Calculated properties

crystal & space group & case & theory & remark & result \\
\hline
VRh$_{2}$Cu & Fm$\bar{3}$m & - & r2SCAN meta-GGA & - & volume 13.0 Å^3/atom \\
CaLaCuGe3 & Fmmm & - & r2SCAN meta-GGA & metallic, and in good metals electrons carry most of the heat & Pugh ratio (K/G) 1.51; longitudinal elastic wave velocity (v$_{l}$) 4.89 km/s; v$_{t}$ 2.90 km/s; mean acoustic wave velocity 3.21 km/s; Debye temperature 341 K; minimum lattice contribution to the thermal conductivity 0.76 W/(m·K) \\
C$_{6}$H$_{14}$ClNO$_{3}$Zn & P$\bar{1}$ & - & r2SCAN meta-GGA & - & r2SCAN gap without SOC 5.35 eV \\
CaY$_{2}$Si$_{2}$ & P4/mbm & - & r2SCAN meta-GGA & - & formation enthalpy -0.72 eV/atom \\
Zr$_{2}$NiIr$_{3}$Si$_{4}$ & P$\bar{4}$m2 & - & r2SCAN meta-GGA & - & Zr-4d N(E$_{F}$) per eV per Zr atom 0.69; Ni-3d N(E$_{F}$) per eV per Ni atom 0.48; Ir-5d N(E$_{F}$) per eV per Ir atom 0.36; Si-3p N(E$_{F}$) per eV per Si atom 0.22 \\
RbTlMo$_{2}$O$_{8}$ & P$\bar{3}$m1 & - & r2SCAN meta-GGA & - & volume 19.5 Å^3/atom \\
Ti$_{3}$CoBe$_{8}$ & R3m & - & r2SCAN meta-GGA & - & interband imaginary permittivity ε″ at 3 eV 19; interband imaginary permittivity ε″ at 5 eV 6.3 \\
CaLa$_{2}$Y$_{3}$Te$_{6}$ & C2/m & - & r²SCAN+rVV10 & - & 5p-projected electron count per Te site in the occupied bands 4.6; band center ε_5p − E$_{F}$ of occupied Te states -4.31 eV \\
tin(IV) pyrophosphate & P$\bar{1}$ & tin-119 Mössbauer spectra & r2SCAN meta-GGA & - & Sn isomer shift relative to CaSnO$_{3}$ or SnO$_{2}$ -0.33 mm/s; Sn quadrupole splitting 0.15 mm/s; electric field gradient V$_{zz}$ at Sn -1.76 ×10²¹ V/m²; electric field gradient asymmetry η at the tin nucleus 0.34 \\
Sc$_{8}$Sn & I4/mmm & - & r2SCAN meta-GGA & - & formation enthalpy -0.16 eV/atom \\
La$_{2}$Cu$_{4}$ZnSn & P$\bar{3}$m1 & - & r2SCAN meta-GGA & - & abs. cross section per particle volume (small sphere in water, 400–700 nm) 21 μm²/μm³; abs. cross section per particle volume (small sphere in water, 700–1350 nm) 6.4 μm²/μm³ \\
Cs$_{3}$CaIn$_{3}$I$_{8}$ & R$\bar{3}$m & - & r²SCAN+rVV10 & - & 5p-projected electron count per Cs site in the occupied bands 6.0; occupied Cs 5p band center relative to the valence band maximum -8.14 eV; 5s-projected electron count per In site in the occupied bands 2.0; occupied In 5s band center relative to the valence band maximum -2.54 eV; 5p-projected electron count per In site in the occupied bands 0.9; 5p-projected electron count per I site in the occupied bands 5.5 \\
Hf$_{3}$Ti$_{2}$In & Cmmm & - & r2SCAN meta-GGA & - & calculated band gap including spin-orbit coupling 0.00 eV \\
La$_{21}$Mn$_{8}$C$_{12}$Sb$_{7}$ & Fm$\bar{3}$m & - & r2SCAN meta-GGA & - & 5d-projected electron count per La site in the occupied bands 2.1; 4f-projected electron count per La site in the occupied bands 0.2; band center ε_4f − E$_{F}$ of occupied La states -1.86 eV; 3d-projected electron count per Mn site in the occupied bands 5.6; band center ε_3d − E$_{F}$ of occupied Mn states -2.67 eV; 2p-projected electron count per C site in the occupied bands 3.2 \\
Cm(OH)2Cl & P21/m & - & r2SCAN meta-GGA & - & m$_{h}$* (2° from a) 7.0 m_e; hole effective mass along the b axis 8.3 m_e \\
Ca$_{6}$SiBi$_{2}$ & P$\bar{6}$2m & - & r²SCAN+rVV10 & - & log-log slope of magnetic moment versus volume 0.20; K 37.4 GPa \\